Calculated properties

Compound	Space group	Theory	Result
Pt2S3Sr	P41212	DFT-r2SCAN	mean Bader charge (Sr) 1.60 e; mean Bader charge (Pt) 0.17 e; mean Bader charge (S) -0.64 e
AlTi3W	C2/m	DFT-r2SCAN	plasma frequency 2.31 eV; rms Fermi velocity 2.03 ×10⁵ m/s; resistivity times mean free path 20.2 ×10⁻¹⁶ Ω m²; lowest plasma frequency 2.07 eV; highest plasma frequency 2.44 eV; resistivity times mean free path along best axis 18.0 ×10⁻¹⁶ Ω m²
CuGdMg	P-62m	DFT-r2SCAN	volume 21.7 Å³ per atom
CeGaSn2Cl8	P-1	r2SCAN+U	energy above hull 93 meV/atom; density 3.21 g/cm³
BiIn2AlSe6	C2/c	r2SCAN+rVV10	electrons per atom (filled shells, Al 3p) 1.7; electrons per atom (filled shells, Se 4p) 4.5; band centre from the valence band top (filled shells, Se 4p) -2.18 eV
AsSbSe3	P21/m	r2SCAN+rVV10	quadrupole coupling size (As) 64.0 MHz; highest NQR line (As) 32.6 MHz
La2SnI8	C2/m	DFT-HSE06	calculated least direct gap 2.57 eV; calculated band gap with spin-orbit coupling 2.30 eV; calculated least direct gap with spin-orbit coupling 2.46 eV
FePd3S6Tl2	P-3m1	DFT-r2SCAN	formation energy -0.47 eV per atom
CsMgPuS3	Cmcm	r2SCAN+rVV10	band centre from the valence band top (filled shells, S 3p) -2.75 eV
LaCoAl	Pnma	DFT-r2SCAN	field gradient Vzz (La) 5.15 ×10²¹ V/m²; field gradient's asymmetry (La) 0.56; quadrupole coupling size (La) 25.7 MHz; highest NQR line (La) 5.32 MHz; field gradient Vzz (Co) 3.46 ×10²¹ V/m²; field gradient's asymmetry (Co) 0.19
Sn8Sr4Zn	Pmm2	DFT-r2SCAN	mean Bader charge (Sr) 1.37 e; mean Bader charge (Zn) -0.29 e; mean Bader charge (Sn) -0.65 e
Cr3Mg2NiS8	R-3m	DFT-r2SCAN	plasma frequency 0.98 eV; rms Fermi velocity 2.10 ×10⁵ m/s; resistivity times mean free path 118 ×10⁻¹⁶ Ω m²; lowest plasma frequency 0.83 eV; highest plasma frequency 1.21 eV; resistivity times mean free path along best axis 78.1 ×10⁻¹⁶ Ω m²
AuCsPuTe3	P21/m	r2SCAN+rVV10	electrons per atom (filled shells, Cs 5p) 6.0; band centre from the valence band top (filled shells, Cs 5p) -8.50 eV; electrons per atom (filled shells, Au 5d) 9.7; band centre from the valence band top (filled shells, Au 5d) -3.90 eV; electrons per atom (filled shells, Pu 6d) 2.5; electrons per atom (filled shells, Pu 5f) 5.2
YNiPb	Pnma	DFT-r2SCAN	elastic constant (C44) 38.3 GPa; elastic constant (C55) 47.5 GPa; elastic constant (C66) 44.2 GPa
Ag3Br2Cl6Mo	C2/m	r2SCAN+U+rVV10	field gradient Vzz (Mo) -0.87 ×10²¹ V/m²; field gradient's asymmetry (Mo) 0.94; quadrupole coupling size (Mo) 0.463 MHz; highest NQR line (Mo) 0.124 MHz; field gradient Vzz (Br) -34.2 ×10²¹ V/m²; field gradient's asymmetry (Br) 0.35
GaLiO8Rh4	F-43m	DFT-r2SCAN	mean Bader basin volume (Li) 3.3 Å³; mean Bader basin volume (Ga) 9.8 Å³; mean Bader basin volume (Rh) 11.5 Å³; mean Bader basin volume (O) 11.6 Å³